Simulation summary

1. tetragonal TaWB (P4/mbm): r2SCAN magnetic moment 0.0 μB/atom
2. triclinic Tl2Hg2Se3S (P1): r2SCAN+rVV10 magnetic moment 0.0 μB/atom
3. monoclinic GdZrF7 (P2_1): r2SCAN magnetic moment 0.0 μB/atom
4. K8Cu2Mo3O16 (P1): r2SCAN magnetic moment 0.0 μB/atom
5. tetragonal CsAg5TeS2 (P4/mmm): r2SCAN+rVV10 magnetic moment 0.0 μB/atom
6. tetragonal CsSr2Br5 (I4/mcm): r2SCAN+rVV10 magnetic moment 0.0 μB/atom
7. orthorhombic Ba5IrPbGe (Fmmm): r2SCAN magnetic moment 0.0 μB/atom
8. rhombohedral LiLu2NbO6 (R3): HSE06 magnetic moment 0.0 μB/atom
9. BaMg2Si2 (I4/mmm): r2SCAN magnetic moment 0.0 μB/atom
10. A15 V3Sb: PBEsol magnetic moment 0.0 μB/atom
11. hexagonal Sc2FeOs3 (P6_3/mmc): r2SCAN magnetic moment 0.4 μB/atom
12. orthorhombic Sr2LaInS4 (Cmmm): r2SCAN+rVV10 magnetic moment 0.0 μB/atom